Relaxed structures from a DFT study of the aqueous cleavage of the Si-Si bond of SiH(OH)-SiH2 in the ring SiH(OH)(SiH2)5 (a cluster model of amorphous silicon) by HF; 3 further explicit waters

They can include metastable forms and fragments. Learned potentials proposed many of the starting structures.

The reactants' complex (1 F, 19 H, 4 O and 6 Si atoms, singlet), relaxed in B3LYP-D4 in a continuum of water:
30
pbc="F F F"
O -0.351 -0.485 -2.028
Si -0.06 1.156 -1.951
Si 2.001 1.575 -0.895
Si 1.947 0.691 1.279
Si 0.272 1.794 2.5
Si -1.822 1.428 1.503
Si -1.804 2.156 -0.731
F 1.256 -3.622 0.26
O 1.682 -2.192 -2.027
O -2.25 -1.943 -0.748
O -0.727 -2.731 1.278
H 0.431 -1.109 -2.058
H -0.039 1.725 -3.331
H 3.127 0.992 -1.679
H 2.208 3.049 -0.816
H 3.269 0.84 1.951
H 1.627 -0.76 1.213
H 0.257 1.331 3.916
H 0.562 3.255 2.5
H -2.888 2.138 2.264
H -2.125 -0.028 1.549
H -1.578 3.629 -0.75
H -3.12 1.886 -1.375
H -0.509 -1.94 1.797
H 1.6 -2.711 -1.196
H 2.55 -1.764 -1.975
H -2.965 -1.353 -0.461
H -1.621 -1.365 -1.247
H 0.41 -3.23 0.708
H -1.34 -2.414 0.548

The products' complex (1 F, 19 H, 4 O and 6 Si atoms, singlet), relaxed in B3LYP-D4 in a continuum of water:
30
pbc="F F F"
O -0.289 -1.141 0.527
Si 0.305 -1.397 2.027
Si 0.811 0.682 2.992
Si -0.374 2.363 1.857
Si 0.623 2.953 -0.186
Si 0.922 1.2 -1.718
Si 2.609 -0.263 -0.99
F -0.875 -2.078 2.936
O -0.401 -2.933 -1.366
O -2.551 -1.733 -2.525
O -2.748 -0.14 -0.294
H 2.673 -0.32 0.492
H 1.382 -2.416 2.001
H 0.43 0.647 4.431
H 2.273 0.933 2.904
H -0.431 3.583 2.713
H -1.771 1.905 1.634
H 1.964 3.532 0.113
H -0.195 4.03 -0.814
H -0.353 0.488 -1.974
H 1.363 1.802 -3.009
H 3.929 0.225 -1.474
H 2.403 -1.642 -1.504
H -2.68 0.808 -0.482
H 0.368 -2.855 -1.951
H -0.287 -1.864 -0.179
H -1.167 -2.571 -1.883
H -3.342 -2.289 -2.589
H -1.871 -0.386 0.077
H -2.721 -1.123 -1.764

An intermediate (1 F, 19 H, 4 O and 6 Si atoms, singlet), relaxed in B3LYP-D4 in a continuum of water:
30
pbc="F F F"
O -1.82 0.589 -0.262
Si -1.124 1.587 0.967
Si -1.494 -0.113 2.749
Si -0.033 -1.972 2.788
Si 0.764 -2.259 0.601
Si 2.011 -0.335 0.061
Si 1.205 1.512 1.279
F -0.92 2.813 -0.336
O 0.098 -1.736 -3.306
O -1.093 0.481 -2.706
O 0.436 2.532 -2.604
H -1.398 0.486 -1.721
H -1.995 2.56 1.691
H -1.391 0.52 4.105
H -2.868 -0.728 2.731
H -0.648 -3.233 3.3
H 1.158 -1.702 3.648
H -0.397 -2.361 -0.329
H 1.588 -3.488 0.408
H 1.947 -0.059 -1.402
H 3.443 -0.588 0.393
H 1.526 1.236 2.71
H 1.981 2.725 0.883
H -0.613 -0.396 -2.907
H -0.226 -2.46 -2.745
H 1.045 -1.672 -3.101
H 1.36 2.298 -2.422
H -0.42 1.253 -2.778
H -2.172 -0.263 0.031
H 0.05 2.773 -1.727

An intermediate (1 F, 19 H, 4 O and 6 Si atoms, singlet), relaxed in B3LYP-D4 in a continuum of water:
30
pbc="F F F"
O 1.245 1.959 -0.188
Si 2.21 1.238 -1.312
Si 1.197 -0.631 -2.303
Si 0.223 -1.929 -0.592
Si -2.118 -2.036 -0.803
Si -2.937 -0.036 -1.726
Si -1.913 1.781 -0.622
F 2.555 2.348 -2.462
O 2.945 -0.668 2.467
O 1.267 1.274 2.323
O -1.121 0.405 2.678
H 0.217 1.944 -0.379
H 3.499 0.953 -0.641
H 0.188 -0.192 -3.301
H 2.251 -1.398 -3.024
H 0.834 -3.288 -0.609
H 0.589 -1.309 0.711
H -2.446 -3.24 -1.624
H -2.689 -2.275 0.555
H -4.433 -0.135 -1.712
H -2.569 -0.098 -3.175
H -2.789 2.915 -1.124
H -2.625 1.561 0.714
H 3.162 -0.941 3.373
H 1.924 0.493 2.414
H 2.554 -1.456 2.053
H 1.3 1.577 1.355
H 0.317 0.909 2.48
H -1.669 0.822 1.982
H -1.169 -0.547 2.492

An intermediate (1 F, 19 H, 4 O and 6 Si atoms, singlet), relaxed in B3LYP-D4 in a continuum of water:
30
pbc="F F F"
O 2.707 0.634 -0.312
Si 0.36 1.022 -0.312
Si 0.52 1.168 -2.649
Si -0.506 -0.761 -3.525
Si -2.476 -1.213 -2.323
Si -1.95 -1.941 -0.14
Si 0.196 -1.192 0.458
F -1.294 1.45 -0.169
O 0.821 1.46 3.56
O -1.781 1.202 2.596
O 3.078 0.463 2.355
H 3.034 -0.173 -0.739
H 0.912 2.091 0.542
H 1.917 1.293 -3.143
H -0.251 2.357 -3.112
H 0.419 -1.918 -3.368
H -0.791 -0.602 -4.979
H -3.288 -2.246 -3.026
H -3.293 0.029 -2.252
H -2.963 -1.419 0.819
H -2.014 -3.429 -0.097
H 0.429 -1.331 1.92
H 1.201 -2.032 -0.248
H -0.093 1.32 3.213
H 0.767 1.244 4.503
H 2.241 0.774 2.783
H -1.823 1.349 1.632
H -2.181 0.329 2.728
H 2.931 0.537 0.654
H 3.172 -0.461 2.631
